Calculated properties

Calculations on Zr(NMe2)4 adsorbed on amorphous Al2O3 with 7.2 OH per nm² (coverage 0.45 per nm², reacted: ZrC8H25N4 (with H from the surface, on O)) with r2SCAN+rVV10 (remark: not checked against measurements; one small patch, and a learned potential made the glass; the surface is metastable, as it has a lower form; other products may be lower) yield an adsorption energy of the reacted state relative to the gas-phase molecule (negative if exothermic) of -2.78 eV.
With RPBE-D3//r2SCAN+rVV10, we obtain for atomic F adsorbed on α-cristobalite SiO2(101) with 4.9 NH2 per nm² (coverage 0.61 per nm², reacted: HF (with H from the surface, unbound)) (remark: not checked against measurements; the surface is metastable, as it has a lower form; other products may be lower) an adsorption energy of the reacted state relative to the gas-phase molecule (negative if exothermic) of -1.78 eV.
Calculations on XeF₂ on hydroxylated monoclinic HfO₂(1̄11) with 2.3 terminal and 2.3 bridging OH per nm² (coverage 0.76 per nm², reacted: split into Xe (on Hf) and 2 × F (on Hf), 2 Xe-F bonds opened) with r2SCAN+rVV10 (remark: not checked against measurements; other products may be lower) yield an adsorption energy of the reacted state relative to the gas-phase molecule (negative if exothermic) of -3.61 eV.
With HSE06-D3//r2SCAN+rVV10, we obtain for Ti(NMe2)4 adsorbed on bare anatase TiO2(101) (coverage 0.52 per nm², reacted: split into TiC6H18N3 (on O and Ti) and C2H6N (on Ti), 1 Ti-N bond opened) (remark: not checked against measurements; other products may be lower) an adsorption energy of the reacted state relative to the gas-phase molecule (negative if exothermic) of -2.61 eV.
Calculations on N₂O on OH/H-terminated Si(100)-(2×1), one of each per dimer, with the OH groups all on one side of the dimer row (coverage 0.85 per nm², reacted: split into N2 (unbound) and O (on Si), 1 N-O bond opened) with ωB97M-V//r2SCAN+rVV10 (remark: not checked against measurements; other products may be lower) yield an adsorption energy of the reacted state relative to the gas-phase molecule (negative if exothermic) of -5.61 eV.
With RPBE, we obtain for PH3 adsorbed on bare RuAl(110) (coverage 1.00 per nm², reacted: split into PH (on Ru) and 2 × H (on Ru), 2 P-H bonds opened) (remark: the same calculation in r2SCAN+rVV10 missed its lab check; other products may be lower) an adsorption energy of the reacted state relative to the gas-phase molecule (negative if exothermic) of -2.52 eV.
Calculations on trifluoroacetylacetone (enol) adsorbed on bare TiN(100) (coverage 0.86 per nm², reacted: split into C5H5O2F2 (on Ti) and F (on Ti), 1 C-F bond opened) with r2SCAN+rVV10 (remark: this method missed its lab check; other products may be lower) yield an adsorption energy of the reacted state relative to the gas-phase molecule (negative if exothermic) of -4.11 eV.
Calculations on AlMe2Cl adsorbed on bare monoclinic WO3(001) (coverage 0.92 per nm², reacted: split into AlCH3Cl (on O and W) and CH3 (on O), 1 Al-C bond opened) with r2SCAN+rVV10 (remark: not checked against measurements; electrons probably enter the slab's conduction band, so it's sensitive to the cell and method; counts from the monomer, though the vapour can be largely dimers; other products may be lower) yield an adsorption energy of the reacted state relative to the gas-phase molecule (negative if exothermic) of -2.68 eV.
Calculations on ZnEt2 adsorbed on fluorinated β-Ga2O3(010), with 2.9 terminal F and 8.7 bridging F per nm² (coverage 0.73 per nm², reacted: split into ZnC2H5 (on F) and C2H5 (on Ga), 1 Zn-C bond opened) with RPBE-D3//r2SCAN+rVV10 (remark: not checked against measurements; the surface is metastable, as it has a lower form; other products may be lower) yield an adsorption energy of the reacted state relative to the gas-phase molecule (negative if exothermic) of -2.00 eV.
Calculations on HF(ads) on clean Ti(0001) (coverage 0.84 per nm², reacted: split into F (on Ti) and H (on Ti), 1 F-H bond opened) with RPBE (remark: the same calculation in r2SCAN+rVV10 missed its lab check; the slab's magnetism is unchecked) yield an adsorption energy of the reacted state relative to the gas-phase molecule (negative if exothermic) of -3.41 eV.
Calculations on SF6 adsorbed on bare GaN(10-10) (coverage 1.01 per nm², reacted: split into SF3 (on N), F (on N) and 2 × F (on Ga), 3 S-F bonds opened) with rev-vdW-DF2//r2SCAN+rVV10 (remark: not checked against measurements; other products may be lower) yield an adsorption energy of the reacted state relative to the gas-phase molecule (negative if exothermic) of -2.63 eV.
Calculations on SOCl₂ adsorbed on Ru(0001)-(2×2)-O with 0.25 ML O in hcp hollows (coverage 0.99 per nm², reacted: split into SO (on Ru) and 2 × Cl (on Ru), 2 S-Cl bonds opened) with vdW-DF2 (remark: not checked against measurements; other products may be lower) yield an adsorption energy of the reacted state relative to the gas-phase molecule (negative if exothermic) of -4.01 eV.
Calculations on GaMe3 adsorbed on Ge(100)-(2×1), with one H on each dimer atom (coverage 0.78 per nm², reacted: split into GaC2H6 (on Ge) and CH3 (on Ge), 1 Ga-C bond opened) with r2SCAN+rVV10 (remark: not checked against measurements; other products may be lower) yield an adsorption energy of the reacted state relative to the gas-phase molecule (negative if exothermic) of -0.57 eV.
With r2SCAN+rVV10, we obtain for acetic acid adsorbed on hydroxylated wurtzite ZnO(0001), with 5.6 bridging OH per nm² (coverage 0.92 per nm², reacted: split into C2H3O2 (on Zn) and H (on O), 1 O-H bond opened) (remark: not checked against measurements; the slab has an unscreened polarization field; other products may be lower) an adsorption energy of the reacted state relative to the gas-phase molecule (negative if exothermic) of -2.17 eV.
With RPBE-D3//r2SCAN+rVV10, we obtain for H2O2 adsorbed on bare Si0.5Ge0.5(100), with buckled dimers (p(2×2)) (coverage 0.82 per nm², reacted: split into OH (on Ge and Si) and OH (on Si), 1 O-O bond opened) (remark: the same calculation in r2SCAN+rVV10 missed its lab check; one random arrangement of the alloy; other products may be lower) an adsorption energy of the reacted state relative to the gas-phase molecule (negative if exothermic) of -5.44 eV.
Calculations on acetylacetone (enol) adsorbed on hydroxylated bixbyite In2O3(111), with 3.4 bridging OH per nm² (coverage 0.56 per nm², reacted: split into C5H7O2 (on In) and H (on O), 1 O-H bond opened) with RPBE-D3//r2SCAN+rVV10 (remark: not checked against measurements; other products may be lower) yield an adsorption energy of the reacted state relative to the gas-phase molecule (negative if exothermic) of -1.17 eV.
Calculations on BCl₃ on the bare Y₂O₃(111) surface, bixbyite structure (coverage 0.52 per nm², reacted: split into BCl2 (on O) and Cl (on Y), 1 B-Cl bond opened) with rev-vdW-DF2//r2SCAN+rVV10 (remark: not checked against measurements; other products may be lower) yield an adsorption energy of the reacted state relative to the gas-phase molecule (negative if exothermic) of -3.89 eV.
With r2SCAN+rVV10, we obtain for HF(ads) on clean Mo(110) (coverage 0.89 per nm², reacted: split into F (on Mo) and H (on Mo), 1 F-H bond opened) (remark: this method missed its lab check; other products may be lower) an adsorption energy of the reacted state relative to the gas-phase molecule (negative if exothermic) of -2.27 eV.
Calculations on H₂S on an unpassivated rutile SnO₂(110) surface (coverage 0.78 per nm², reacted: split into SH (on Sn) and H (on O), 1 S-H bond opened) with r2SCAN+rVV10 (remark: not checked against measurements; depends on the slab's thickness) yield an adsorption energy of the reacted state relative to the gas-phase molecule (negative if exothermic) of -2.13 eV.
With vdW-DF2, we obtain for HF on bare θ-phase TaN(0001) terminating in Ta (coverage 1.12 per nm², reacted: split into F (on Ta) and H (on Ta), 1 F-H bond opened) (remark: the same calculation in r2SCAN+rVV10 missed its lab check; the surface is metastable, as it has a lower form) an adsorption energy of the reacted state relative to the gas-phase molecule (negative if exothermic) of -3.34 eV.
With vdW-DF2, we obtain for Hf(OtBu)4 adsorbed on W(110), with half a layer of O in threefold hollows (2×1) (coverage 0.59 per nm², reacted: split into HfC12H27O3 (on O) and C4H9O (on W), 1 Hf-O bond opened) (remark: not checked against measurements; other products may be lower) an adsorption energy of the reacted state relative to the gas-phase molecule (negative if exothermic) of -1.38 eV.
With rev-vdW-DF2//r2SCAN+rVV10, we obtain for clean monoclinic ZrO₂(1̄11) substrate after XeF₂ adsorption (coverage 0.75 per nm², reacted: split into Xe (on Zr) and 2 × F (on Zr), 2 Xe-F bonds opened) (remark: not checked against measurements; other products may be lower) an adsorption energy of the reacted state relative to the gas-phase molecule (negative if exothermic) of -2.46 eV.
With RPBE-D3//r2SCAN+rVV10, we obtain for ZnEt2 adsorbed on bare amorphous InGaZnO4 (coverage 0.86 per nm², reacted: split into ZnC2H5 (on O) and C2H5 (on In), 1 Zn-C bond opened) (remark: not checked against measurements; one small patch, and a learned potential made the glass; other products may be lower) an adsorption energy of the reacted state relative to the gas-phase molecule (negative if exothermic) of -2.44 eV.